First-principles data

- Bi2 La2 P1 Sb1 Y2 in P2/m: optB88-vdW density of states N(E) averaged over approximately EF ± 0.4 eV 0.206 states/eV per atom
- Mo3 Nb1 S2 Se6 in P3m1: rVV10 density of states N(E) averaged over approximately EF ± 0.4 eV 0.235 states/eV per atom
- C1 Cu1 N2 in Cmcm, fixed NiCN2 cell: HSE06 (remark: doubtful: a missing or small moment may come from starting with too little spin, or none) density of states N(E) averaged over approximately EF ± 0.4 eV 0.258 states/eV per atom
- Ni1 Pt2 Te6 in R-3: LDA density of states N(E) averaged over approximately EF ± 0.4 eV 0.456 states/eV per atom, mixing energy relative to PtTe2 and NiTe2 in the P-3m1 structure 6.395 meV atom⁻¹
- Mn4CoGa in C2/m: r²SCAN density of states N(E) averaged over approximately EF ± 0.4 eV 1.140 states/eV per atom, spin polarization around the Fermi energy 2.26 %, maximum site-projected spin moment 2.890 μ_B
- Ge2 Pb1 Sn1 in P3m1: AM05 density of states N(E) averaged over approximately EF ± 0.4 eV 0.132 states/eV per atom
- La3Y3Au4Zn2 in I4/mmm: TASK density of states N(E) averaged over approximately EF ± 0.4 eV 0.581 states/eV per atom
- Fe3 Ta2 V1 in R-3m: r²SCAN (remark: doubtful) density of states N(E) averaged over approximately EF ± 0.4 eV 0.819 states/eV per atom, spin polarization around the Fermi energy 15.49 %, maximum site-projected spin moment 2.297 μ_B